{"formula": "IK", "sg": "Immm", "case": "substitutional Te on the I site (Te_I), 25% Te doping, -2.25% biaxial strain in the (110) plane", "xc": "RPBE+D3", "total spin magnetic moment of the cell [μB]": 1, "maximum spin magnetic moment on a single atom [μB]": 0.344}
{"formula": "CHf₂N₂Zr", "sg": "P3̄m1", "xc": "PET-OMat-S (machine-learned potential)", "arithmetic mean of the Voigt and Reuss shear moduli [GPa]": 149.9, "Young's modulus E in the Hill approximation [GPa]": 372.4, "elastic tensor component C11 [GPa]": 437.4, "elastic tensor component C12 [GPa]": 133.7, "elastic tensor component C13 [GPa]": 153.9, "elastic tensor component C33 [GPa]": 406.1}
{"formula": "ThPdSn", "sg": "F-43m", "xc": "HSE06", "computed energy band gap [eV]": 0.55}
{"formula": "AlB₂(112̄0) surface", "sg": "P6/mmm", "case": "film 10.5 angstroms in thickness", "xc": "PBE", "electron work function [eV]": 4.72}